Sr2ScTaO6 in Fm-3m by DFT (PBE) -> mean electron effective mass 0.57 m_e
rhombohedral ZnHgTe₂ in R3m, (112̄0) surface, slab thickness = 6.8 Å by DFT (PBE) -> ionization energy 5.13 eV
tetragonal Nb₂LaKO₆ in P4/mmm by r2SCAN meta-GGA -> volume 13.1 Å³/atom
orthorhombic TiHfN in Cmmm, neutral missing N atom (v(N)) (next to 2 Hf and 4 Ti), 24-atom supercell, elemental reference states by DFT (PBE) (remark: doubtful: it includes the strain energy of another functional's geometry) -> formation energy 4.39 eV
monoclinic Ti₂ZrHfO₈ in Pm by DFT (PBEsol) -> shear modulus (Hill average) 23.35 GPa, Young's modulus (Hill average) 59.60 GPa, energy of mixing from ZrTiO4 and HfTiO4 in the Pmc21 structure 0.113 meV/atom
orthorhombic Hf₂MgO₅ in Cmcm by MACE-MPA-0 (machine-learned potential) -> shear modulus (Hill average) 63.02 GPa, Young's modulus (Hill average) 163.3 GPa, Poisson's ratio (Hill average) 0.296, longitudinal speed of sound in a polycrystal 5.549 km/s, transverse speed of sound in a polycrystal 2.988 km/s, elastic Debye temperature 416.4 K
monoclinic Sn₃K₄Si₉P₁₂ in Pm by PET-OMAD-S (machine-learned potential) -> transverse speed of sound in a polycrystal 2.333 km/s, elastic Debye temperature 267.1 K
monoclinic Al₂Ga₂SiO₈ in C2/m by PBE+D3 -> volume 10.1 Å³/atom
rutile-type cobaltous fluoride, (100) surface, slab thickness = 9.2 Å by DFT (PBEsol) -> largest spin moment on one atom 2.530 μB
CrB, (001) film, about 9 Å thick by DFT (PBEsol) -> work function 4.82 eV
CdHg2ZnS4 in Cm, (010) surface, 10.3 Å film by PBE+D4 -> electron affinity 4.71 eV
trigonal HgCd₂SeTe₂ in P3m1 by DFT-LDA (remark: doubtful) -> elastic constant C44 12.83 GPa, Poisson's ratio (Hill average) 0.368, longitudinal speed of sound in a polycrystal 3.171 km/s, transverse speed of sound in a polycrystal 1.449 km/s, elastic Debye temperature 153.7 K
monoclinic ZnMg₃Ge₄O₁₂ in C2 by DFT (PBE) -> mean electron effective mass 0.32 m_e
orthorhombic Sr₃P₄ in Fdd2, (010) surface, slab thickness = 4.3 Å by optB88-vdW -> ionization energy 3.43 eV
rhombohedral Ga₅As₄Sb in R3m, (112̄0) surface, slab thickness = 6.2 Å by DFT (PBEsol) -> electron affinity 4.59 eV
rhombohedral Ge₂SnN₄ in R3m by DFT-LDA -> computed band gap 1.50 eV